{"formula": "α-quartz silica", "case": "P-for-Si substitution next to a B-for-Si substitution, charge +1, spin 1/2, about C1 symmetry, nucleus: O with 1 B at 1.47 Å and 1 Si at 1.67 Å, with the most spin", "xc": "HSE06 hybrid DFT", "site-projected net spin of p character (PAW sphere) [electrons]": 0.406}
{"formula": "wurtzite zinc oxide", "sg": "P63mc", "case": "N-for-O substitution, charge 0, spin 1/2, about Cs symmetry, nucleus: N with 4 Zn at 1.96 to 2.01 Å, part of the defect and with the most spin", "xc": "HSE06 hybrid DFT", "remark": "its structure isn't quite that of the measured centre", "site-projected net spin of p character (PAW sphere) [electrons]": 0.457}
{"formula": "monoclinic hafnia", "case": "Mo interstitial defect, charge -1, spin 1/2, about C1 symmetry, nucleus: O with 4 Hf at 2.16 to 2.25 Å, 3.04 Å from the atom with the most spin", "xc": "HSE06 hybrid DFT", "site-projected net spin of p character (PAW sphere) [electrons]": 0.019}
{"formula": "cubic indium(III) oxide", "case": "In vacancy next to a Zn-for-In substitution, charge -1, spin 1/2, on the In site with 6 O at a mean 2.18 Å and the In site with 6 O at a mean 2.19 Å, about C1 symmetry, nucleus: O with 1 O at 1.31 Å and 1 In at 2.35 Å, 1.31 Å from the atom with the most spin", "xc": "HSE06 hybrid DFT", "site-projected net spin of p character (PAW sphere) [electrons]": 0.344}
{"formula": "β-silicon nitride", "case": "N vacancy next to an Al-for-Si substitution, charge +1, spin 1/2, on the N site with 3 Si at a mean 1.73 Å, about Cs symmetry, nucleus: N with 3 Si at 1.69 to 1.76 Å, 1.69 Å from the atom with the most spin, mean of 2 alike, the higher in isotropic coupling's size of 2 such", "xc": "HSE06 hybrid DFT", "remark": "this charge is never the stable one", "site-projected net spin of p character (PAW sphere) [electrons]": 0.019}
{"formula": "HfZrO4", "sg": "Pc", "case": "Cu on Hf's site, polar orthorhombic phase, Hf and Zr in alternate (001) planes, charge 0, spin 3/2, about C1 symmetry, nucleus: O with 1 Cu at 2.03 Å, 1 Hf at 2.36 Å and 1 Zr at 2.37 Å, 2.03 Å from the atom with the most spin", "xc": "HSE06 hybrid DFT", "remark": "a lower, rearranged state exists", "site-projected net spin of p character (PAW sphere) [electrons]": 0.778}
{"formula": "alpha-aluminum oxide", "sg": "R-3c", "case": "Zn-for-Al substitution, charge 0, spin 1/2, about C1 symmetry, nucleus: O with 3 Al at 1.83 to 1.92 Å and 1 Zn at 1.94 Å, 2.71 Å from the atom with the most spin", "xc": "HSE06 hybrid DFT", "site-projected net spin of p character (PAW sphere) [electrons]": 0.058}
{"formula": "beta-gallium(III) oxide", "case": "H interstitial defect next to a Mg-for-Ga substitution, charge +1, spin 1/2, on the Ga site with 6 O at a mean 2.00 Å, about C1 symmetry, nucleus: O with 2 Ga at 1.82 Å and 1 Mg at 1.97 Å, 2.83 Å from the atom with the most spin", "xc": "HSE06 hybrid DFT", "site-projected net spin of p character (PAW sphere) [electrons]": 0.028}